Simulation summary

formula & system & functional & nearest-neighbor P-Zn distance (charge state +1) [angstrom] & nearest-neighbor P-Zn distance (charge state -1) [angstrom] \\
\hline
zinc telluride & phosphorus in an interstitial position & HSE & 2.25 & 2.25 \\